DFT results

Compound & System & Theory & Remark & Energy relative to the polar Pca21 film [meV per formula unit] \\
\hline
tetragonal (P42/nmc) ZrO2 with Ce on 12.5% of the cation sites & clamped to the polar phase's (111) plane at 0% biaxial strain, in its own lowest orientation, one quasi-random Zr28Ce4O64 cell & r²SCAN & the same calculation in r2SCAN+rVV10 missed its lab check & 14.3 \\